Computed values

Hf3Zr3CN3 (P1, #1), neutral Hf monovacancy (site 3 of 3), simulation box of 30 atoms | optB88-vdW | average DOS within approximately ±0.4 eV of the Fermi level: 0.502 states/eV per atom
Cs2PdTe2 (Pbam, #55), neutral Pd monovacancy, simulation box of 30 atoms | DD-r2SCANH | computed maximum bandgap in the neighbourhood of the Fermi energy: 0.747 eV | computed HOMO-LUMO gap: 0.437 eV
AuCu2In4, thin film exposing the (100) face, thickness t ≈ 11 Å (ordered-cell indices) | DFT (LDA) | work function φ: 4.45 eV
UNi4In (F-43m, #216), Cd on the In site, 1 out of 4 | DFT-PBEsol | largest atomic spin magnetic moment: 0.000 μB
Ga4NbVP2O16 (I-4) | DFT-PBEsol (remark: doubtful) | m_h* (harmonic average over directions): 8.048 m₀
KNaSmNbO5 (P4/nmm, #129) | DFT-PBEsol | largest atomic spin magnetic moment: 4.991 μB
MnHfAs2O8 (I-4m2, #119), Cl on the O site (2-fold site), 1 out of 24 | DFT-HSE06 (remark: not the ground state) | unit cell dimension c: 6.174 Å | average nearest-neighbor distance at the doped site: 2.391 Å | relative variation of the volume per atom: 3.730 %
CaPb2Br6, neutral Pb monovacancy in a sheet, simulation box of 27 atoms | HISS | computed maximum bandgap in the neighbourhood of the Fermi energy: 2.891 eV | computed HOMO-LUMO gap: 1.437 eV
SnGe2Si3N8 (Pm), neutral N vacancy (site 6 of 8), 28-atom cell, from the pure elements | DFT-r2SCAN | ΔE_f: 3.42 eV
Al2AsSb (R-3m, #166) | DFT-PBEsol | volume per atom: 20.5 Å3/atom
Ga3As2Sb (P-4m2), neutral As-on-Sb antisite, 24-atom cell, from the pure elements | SOGGA | ΔE_f: -0.48 eV
(11-20)-oriented Y4PtZn2Al surface (R-3m, #166), 12.4 Å thick film | DFT-PBEsol | E_surf: 1.17 J/m2